First-principles data

Cu1 Ge1 In1 S4 [I-4] by r2SCAN → enthalpy of formation -0.55 eV atom⁻¹
Ni3 Sn1 [Pmmn] by r2SCAN → enthalpy of formation -0.12 eV atom⁻¹; vs expt.: Ni3 Sn1 (MgCd3 type, P63/mmc): formation enthalpy = -24.6 kcal/mol (298 K)